DFT results

| compound | symmetry | method | result |
|---|---|---|---|
| ordered Sc₀.₁₂₅Al₀.₈₇₅N | Cm | r2SCAN | E_above_hull 84 meV/atom; cohesive energy 5.83 eV atom⁻¹; crystal density 3.30 g/cm^3 |
| CuSb6O8(SO4)2 | P-1 | r²SCAN+rVV10 | E_above_hull 10 meV/atom; cohesive energy 4.34 eV atom⁻¹; crystal density 5.10 g/cm^3; SOC-corrected formation energy -1.430 eV atom⁻¹ |
| YBiO₃ | Pnma | r2SCAN | E_above_hull 53 meV/atom; cohesive energy 5.53 eV atom⁻¹; crystal density 7.63 g/cm^3; SOC-corrected formation energy -2.459 eV atom⁻¹ |
| Ni₃Sn(PO₄)₄ | Pm | r2SCAN | E_above_hull 72 meV/atom; cohesive energy 5.06 eV atom⁻¹; crystal density 4.27 g/cm^3; SOC-corrected formation energy -1.887 eV atom⁻¹ |